Q: What does r2SCAN meta-GGA give for beta-brass (ZnCu) (ε$_{biax}$ = -2.4% in the (110) plane)?
A: The density is 8.845 g/cm³, the mean NN distance is 2.471 angstrom, the min. Cu–1NN distance is 2.471 angstrom, the first-shell Cu bond distance (max.) is 2.541 angstrom and the strain component in the direction normal to (110) is 1.746 %.
When unstrained ZnCu (zhanghengite, Pm-3m) is measured, the density is 8.32 g/cm³ (calculated from X-ray cell).